Simulation summary

crystal & case & theory & remark & initial-state O 1s binding-energy shift (relative to its element's mean in the defect-free film) [eV] & initial-state O 1s binding-energy shift (relative to the same atom without the defect) [eV] \\
\hline
amorphous form of InGaZnO$_4$ & O atom (bonded to 1 In, 1 Ga and 1 Zn; 2.91 Å from the defect) at an O vacancy holding two H (charge 0; as two H on metals; the missing O was bonded to 1 Ga and 2 Zn; nearest metals Zn at 1.5 Å, Zn at 2.7 Å, Zn at 2.8 Å, Zn at 3.5 Å and Ga at 3.5 Å) & r2SCAN & not checked against measurements; a learned potential made the glass; the structure isn't a minimum in HSE06; includes a lasting rearrangement of the glass; with the core hole its sign may differ & 0.02 & -0.25 \\